Sn2CuAu in Pnnm, (010) facet, 7.3 Å slab
functional: rev-vdW-DF2
density of states within about 0.2 eV of the Fermi level: 0.509 states/eV per atom

Mo3WSeTe7 in Pm, 2D form, 2-layer slab
functional: rev-vdW-DF2
density of states within about 0.2 eV of the Fermi level: 0.304 states/eV per atom